Simulation summary

* BiTi4S8 in C2: r2SCAN meta-GGA shear modulus 32.3 GPa, Young's modulus 80.5 GPa, Poisson ratio 0.25, density 3.90 g/cm³, hydrostatic bulk modulus 51.0 GPa, universal anisotropy index 0.78
* BaAlPaO5 in C2/c: r2SCAN meta-GGA nearest neighbours (Al–O) 1.79 Å, nearest neighbours (Pa–O) 2.12 Å, nearest neighbours (Ba–O) 2.57 Å
* K3Pu2SbTe6 in C2/m: r2SCAN+rVV10 energy above hull 4 meV/atom, cohesive energy 3.50 eV/atom, density 5.71 g/cm³, formation energy with spin-orbit coupling -1.149 eV/atom
* PaZr4S8 in R-3m: r2SCAN meta-GGA theoretical band gap with spin-orbit coupling 0.00 eV
* Y2PdGa6 in Fm-3m: r2SCAN meta-GGA permittivity at 633 nm (ε1) 5.1, permittivity at 633 nm (ε2) 32
* Ca3DySb3 in Cc: r2SCAN+rVV10 shifted to the HSE06 gap (remark: 4f levels left out) theoretical onset above band gap 0.32 eV, onset of direct absorption at 10 per μm 1.64 eV, direct absorption at 589 nm 34 per μm, efficiency of an ideal solar cell 0.5 μm thick by direct absorption 22.1 %
* Sr2AcBiO6 in P21/c: r2SCAN meta-GGA electron mass (along b) 0.63 m_e, electron mass (at 15° from c) 0.64 m_e, electron mass (at 15° from the normal to the bc plane) 0.72 m_e
* K3ZnNi2F9 in P4/mmm: r2SCAN+U volume 13.0 Å³/atom
* Tc2SbO6 in C2/c: r2SCAN meta-GGA states at Fermi level with spin-orbit coupling 0.12 per eV per atom
* Sr2ZnInN in P21/m: r2SCAN+rVV10 shear modulus 18.2 GPa, Young's modulus 47.6 GPa, Poisson ratio 0.31, density 4.84 g/cm³, hydrostatic bulk modulus 40.6 GPa, universal anisotropy index 0.70
* Zr5As3S in P63/mcm: r2SCAN meta-GGA absorption of a small sphere in water (400 to 700 nm) 19 μm²/μm³, absorption of a small sphere in water (700 to 1350 nm) 4.0 μm²/μm³
* alpha-ZnP2O6 in C2/c: r2SCAN meta-GGA gap slope with pressure 53.3 meV/GPa, theoretical gap slope with log volume -4.46 eV, theoretical least direct gap slope with log volume -3.91 eV, hydrostatic bulk modulus 83.8 GPa
* Ca2MgBiN in P4/mmm: r2SCAN meta-GGA field gradient Vzz (N) 3.64 ×10²¹ V/m², field gradient's asymmetry (N) 0.00, quadrupole coupling size (N) 1.80 MHz, highest NQR line (N) 1.35 MHz
* Na2Pd3O4 in Immm: r2SCAN meta-GGA quadrupole coupling size (O) 4.28 MHz, highest NQR line (O) 1.27 MHz
* Cu3Co4ZrO12 in Im-3: r2SCAN+U net magnetic moment 0.05 μB/atom
* CaNb6Sn6 in P6/mmm: r2SCAN meta-GGA electrons per atom (filled shells, Nb 4d) 4.4, band centre from the Fermi level (filled shells, Nb 4d) -1.91 eV, electrons per atom (filled shells, Sn 5s) 1.4, band centre from the Fermi level (filled shells, Sn 5s) -7.60 eV, electrons per atom (filled shells, Sn 5p) 2.8, band centre from the Fermi level (filled shells, Sn 5p) -2.58 eV